First-principles data

Within DFT-r2SCAN, Na2AuPb in F-43m is found to have a density of 8.27 g/cm³, an energy above competing phases of 22 meV/atom and a states at Fermi level of 0.33 per eV per atom. Ra2Pt in R-3m (wavelength: 633, thickness: 10) was studied in DFT-r2SCAN, where its least plasma energy over polarisations equals 2.64 eV, its reflectance at 633 nm equals 42 %, its plasmonic quality −ε1/ε2 at 633 nm equals 0.21, its lightness L* equals 65, its redness a* equals 7 and its yellowness b* equals 7. tetragonal F₄Li₄MnO in I4/mmm was studied in DFT-r2SCAN, where its volume equals 8.9 Å³ per atom. Within r²SCAN+rVV10, Cs2SiH6 in Fm-3m is found to have a net moment of 0.00 μB per atom. Within DFT-HSE06, monoclinic InO₁₆Sb₄Y₃ in P2/c is found to have a calculated band gap with spin-orbit coupling of 3.77 eV, a density of 6.21 g/cm³ and an energy above competing phases of 20 meV/atom. Within DFT-PBE, ZnSnTeO6 in P312 is found to have an energy of formation of -1.19 eV per atom. cubic Au₃La₃Sb₄ in I4̄3d was studied in DFT-r2SCAN, where its energy of formation equals -1.09 eV per atom. Within DFT-HSE06, orthorhombic CKNO in Amm2 is found to have a calculated least direct gap of 5.82 eV. orthorhombic BrHfISe in Pnma was studied in r²SCAN+rVV10, where its calculated band gap equals 1.74 eV. Within r²SCAN+rVV10, monoclinic Cl₅InSn₂ in C2/m is found to have a net moment of 0.00 μB per atom. Within r²SCAN+rVV10, CaSiH in P-3m1 is found to have a net moment of 0.00 μB per atom. Within r²SCAN, from the optical spectrum, Mg₂Y Laves phase is found to have a plasma energy of the free electrons of 3.25 eV.